First-principles data

formula  system  theory  a_iso(¹⁴N) [MHz]  dipolar hyperfine coupling T of ¹⁴N (A∥ = A_iso + 2T) [MHz]  e²Qq/h (¹⁴N) [MHz]  site spin magnetisation (Voronoi-cell integration) [electrons]
AlN  (Sc_Al + N_i) complex, charge +2, spin 1/2, about Cs symmetry, nucleus: N with 1 N at 1.18 Å, 1 Al at 1.93 Å and 1 Sc at 2.34 Å, part of the defect and with the most spin, mean of 2 alike  DD-PBE0 on HSE06 geometries  14.8  23.1  4.98  0.398